First-principles data

Crystal	Space group	System	Functional	Remark	Result
NbGe	No. 194	keeping the HfGe lattice	TM	-	density of electronic states g(E) within roughly 0.2 eV on either side of the Fermi level 0.991 states/eV per atom; ⟨vF⟩ 4.145 10⁵ m/s
CaSF	No. 12	-	HSEsol+SOC	without LO-TO splitting	highest optical phonon frequency at Γ 544 cm^-1
CaPt3P	No. 107	-	rev-vdW-DF2	-	ΔEf -0.85 eV/atom
HgScAu2Si2	P-6m2	+3% biaxial strain in the (0001) plane	r²SCAN+SOC	-	density of electronic states g(E) within roughly 0.2 eV on either side of the Fermi level 0.301 states/eV per atom; total energy per atom referenced to zero strain 18.57 meV atom⁻¹; average in-plane normal stress (+ tensile, − compressive) 5.150 GPa
Cd4ZnSTe4	R3m	-1.5% biaxial strain in the (11-20) plane	PBEsol	-	volume per atom 30.4 Å³/atom
MgZrNi4	No. 216	-	AM05	-	volume per atom 13.0 Å³/atom
Hf4RhPd	No. 123	-	r2SCAN	-	density 13.49 g/cc; average nearest-neighbor distance 2.851 Å; lattice constant a 3.250 Å; lattice parameter c 10.76 Å; average Pd-site bond length (12 nearest neighbors) 2.999 Å
LuCoIrGe2	No. 119	biaxially strained by -1.5% in the (001) plane	PET-OMat-S (machine-learned potential)	-	total energy per atom referenced to zero strain 5.763 meV atom⁻¹; average in-plane normal stress (+ tensile, − compressive) -3.814 GPa
B2CS	No. 122	-	SevenNet-l3i5 (machine-learned potential)	-	volume per atom 9.0 Å³/atom
In4S2Te3Se	P1	-	r2SCAN	-	density 4.976 g/cc; average nearest-neighbor distance 2.560 Å; lattice constant a 7.272 Å; b-axis length 7.378 Å; lattice parameter c 7.413 Å; mean interatomic distance between tellurium and its 3 nearest neighbouring atoms 2.833 Å
Fe6SbSi	No. 123	-	PBEsol	-	elastic stiffness coefficient c13 189.8 GPa; elastic stiffness coefficient c33 222.1 GPa; elastic stiffness coefficient c44 135.7 GPa; highest spin magnetic moment among all atomic sites 2.688 μB; Hill-averaged Poisson ratio 0.337; longitudinal sound velocity vl (polycrystalline) 6.003 km s⁻¹
Mg4HgZnO6	No. 164	-	PBEsol	without LO-TO splitting	highest optical phonon frequency at Γ 629 cm^-1